HSE06 run on Ir3Cu (C2/m), neutral Ir-site vacancy (next to 3 Cu and 9 Ir), 36-site supercell finished: density of states N(E) averaged over approximately E_F ± 0.4 eV = 0.589 states/eV per atom